Calculated properties

Task: estimate the DFT-r2SCAN result for FeB-type TiSi [No. 62] (under +1.12% shear between [100] and [010]).
Answer: lowest optical-branch frequency at the BZ center (negative for an imaginary mode) 174.1 1/cm

Q: What does vdW-DF3-opt2 give for In2AlP3 [Imm2]?
A: The V/N is 24.0 Å^3/atom.

Task: estimate the DFT-HSE06 result for trigonal Mn$_3$Be$_3$Se$_4$Te$_2$ [No. 156] (remark: not the ground state).
Answer: net magnetic moment μ 1.25 μ_B/atom

Task: estimate the vdW-DF3-opt1 result for Zn4AsPN6 [Cm].
Answer: conduction-band effective mass 0.25 m_0